Calculated properties

compound  space group  theory  remark  mixing enthalpy with respect to P6/mmm HfB2 and P6/mmm NbB2 [meV/atom]
B8HfNb3  #191  DFT-PBE  doubtful  3.26